First-principles data

Formula, Space group, System, Functional, Remark, ⁷³Ge isotropic HF parameter a [MHz], ⁷³Ge axial hyperfine parameter b (defined by A∥ = a + 2b) [MHz]
zinc-blende SiGe, -, "Hg_Si, an ordered alloy, charge -1, spin 1/2, about Cs symmetry, nucleus: Ge with 4 Si at 2.39 to 2.40 Å, 3.82 Å from the atom with the most spin", PBEsol on HSE06 geometries, sensitive to the k-mesh; the isotropic part lacks core polarization, -5.83, -1.58
tetragonal GeO2, -, "Cd_Ge, charge -1, spin 1/2, about D2h symmetry, nucleus: Ge with 6 O at 1.87 to 1.91 Å, 5.76 Å from the atom with the most spin, mean of 2 alike", PBEsol on HSE06 geometries, the isotropic part lacks core polarization, 0.70, -0.02
diamond-cubic Ge, Fd-3m, "interstitial Zn, at the measured lattice, charge +1, spin 1/2, about Td symmetry, nucleus: Ge with 4 Ge at 2.44 to 2.45 Å, 8.5 Å from the atom with the most spin, mean of 12 alike", r2SCAN on HSE06 geometries, probably depends on the cell's size; the isotropic part lacks core polarization, -2.05, -0.09